Calculated properties

monoclinic ZnGa₂Se₂S₂ (C2) by DFT-PBEsol → direction-averaged optical dielectric constant 7.214, n_avg (long-wavelength limit, mean over directions) 2.686
Sr2CdH6 (Fm-3m) by DFT-PBEsol (remark: doubtful) → direction-averaged optical dielectric constant 6.188, n_avg (long-wavelength limit, mean over directions) 2.488